DFT results

## ThCr2Si2-type BaRu$_2$As$_2$ (101), film 11.9 angstroms in thickness
DFT (PBEsol) results
work function Φ: 4.24 eV

## PtSeTe (#156), nanosheet, 4 monolayers
DFT (r2SCAN) results
remark: doubtful
work function Φ: 5.40 eV

## PdAuSn$_8$ (010) (#21), film 11.5 angstroms in thickness
r2SCAN+rVV10 results
work function Φ: 4.19 eV

## NbMoN2 (P-6m2), (11-20) surface, 8.9 Å film
DFT (LDA) results
work function Φ: 4.47 eV

## t-Te (0001), film 4.0 angstroms in thickness
DFT (PBEsol) results
work function Φ: 4.16 eV
lab value: Te (A8, P3121): work function 4.73 eV (thermionic)

## HfTiGe2Si2 (C2), (100) surface, 8.8 Å film
RPBE results
work function Φ: 3.81 eV

## zinc-blende GaSb (110), film 6.5 angstroms in thickness
SCAN results
work function Φ: 4.70 eV
lab value: work function 4.76 eV (single crystal, (110) face, p-type)

## 1T-TiSe2 (P-3m1), sheet, 2 layers
rev-vdW-DF2 results
work function Φ: 5.53 eV

## HgIn$_2$ (100) (#139), film 3.4 angstroms in thickness
DFT (PBEsol) results
work function Φ: 4.16 eV

## TiS2 (P-3m1), sheet, 2 layers
rVV10 results
work function Φ: 5.91 eV

## NbAs (100) (#109), film 3.4 angstroms in thickness
SCAN results
work function Φ: 4.93 eV

## MoP$_4$ (001) (#15), film 11.0 angstroms in thickness
DFT (PBE) results
work function Φ: 4.88 eV

## Pt$_2$InAs (100) (#31), film 7.4 angstroms in thickness
DFT (PBEsol) results
work function Φ: 4.63 eV

## B20 RuGe (001), film 7.2 angstroms in thickness
WC results
work function Φ: 4.75 eV

## CoPtNi (Imm2), (010) surface, 5.4 Å film
DFT (PBEsol) results
work function Φ: 5.02 eV

## LaYSi (I4/mmm), (100) surface, 8.9 Å film
optB88-vdW results
work function Φ: 1.99 eV

## CrCo, (110) film, about 9 Å thick ({100} on the underlying cubic axes), with W for the outermost Cr
DFT (PBEsol) results
work function Φ: 4.71 eV

## HfNiGeSi (P21/m), (010) surface, 3.7 Å film
DFT (r2SCAN) results
work function Φ: 4.53 eV

## WMoSi$_4$ (100) (#12), film 11.7 angstroms in thickness
AM05 results
work function Φ: 4.36 eV

## TlIn (11$\bar{2}$0) (#166), film 5.2 angstroms in thickness
DFT (PBE) results
work function Φ: 3.86 eV

## Hf$_2$TeSe$_3$ (#164), nanosheet, 2 monolayers
DFT (LDA) results
work function Φ: 5.30 eV

## TiTaCN (11$\bar{2}$0) (#160), film 7.7 angstroms in thickness
DFT (PBEsol) results
work function Φ: 3.67 eV

## ThGe$_2$, thin film exposing the (001) face, slab thickness of about 10 Å
DFT (PBEsol) results
work function Φ: 3.57 eV

## HfTa2Nb2C5 (Imm2), (010) surface, 6.7 Å film
DFT (PBEsol) results
work function Φ: 3.49 eV

## IrCuGe$_2$ (010) (#58), film 6.6 angstroms in thickness
DFT (PBEsol) results
work function Φ: 4.48 eV

## FeAs$_2$ (100) (#58), film 13.1 angstroms in thickness
rev-vdW-DF2 results
remark: doubtful
work function Φ: 4.88 eV

## VW2CN2 (Amm2), (010) surface, 4.3 Å film
DFT (PBEsol) results
work function Φ: 4.40 eV

## TaTe4 (P4/mcc), (100) surface, 19.9 Å film
DFT (PBEsol) results
work function Φ: 4.70 eV

## beta-tin Si (I41/amd), (001) surface, 7.2 Å film
DFT (PBEsol) results
work function Φ: 4.49 eV
lab value: Si (Fd-3m): work function 4.85 eV (single crystal, (001) face, 2x1 reconstructed clean surface)

## Ni3Al4 (C2/m), (001) surface, 13.7 Å film
DFT (PBEsol) results
work function Φ: 4.24 eV

## NiCu$_5$ (010) (#65), film 15.9 angstroms in thickness
optB88-vdW results
work function Φ: 4.74 eV

## NiTe, thin film exposing the (10$\bar{1}$0) face, ca. 10 Å thick, outermost tellurium exchanged for sulfur
DFT (PBE) results
work function Φ: 5.17 eV